{"compound": "an N vacancy with added 2 H near the interface of Si3N4 on the polar faces of GaN", "system": "1.5 Å into the amorphous Si3N4 from interface 1, the Ga face, (0001), of GaN against Si3N4", "method": "HISS", "remark": "one site in one model; a metastable level in HSE06; the passivant doesn't stay bonded at the defect; the defect moves or rebonds away from this site; the same calculation in HSE06 missed its lab check", "transition level above valence band of GaN (+3/+2) [eV]": 2.35}